First-principles data

Within LAK on r2SCAN geometries, an O atom (bonded to 3 In at 2.05 to 2.15 Å) in amorphous oxide with a metal composition of In:Ga:Zn = 4:1:1 (quenched, defect-free, sample ID 4) (remark: such values missed their lab check; a learned potential made the glass; the sign means little, as η is near 1) is found to have a ¹⁷O C_Q of 4.97 MHz.

The reaction O-H* + HfI4 → O-HfI3* + HI at a full inhibitor layer of butylphosphonic acid (bound by BuPO3H2 + OH* → PC4H10O3* + H2O; 3.3 per nm²) on amorphous HfO2 with 6.7 OH per nm² (1.19 nm² cell) was studied in HSE06-D3(BJ)//r2SCAN+rVV10 (remark: not checked against measurements; one patch of a glass that a learned potential made), where its reaction energy from the separated reactants to the separated products equals -0.98 eV.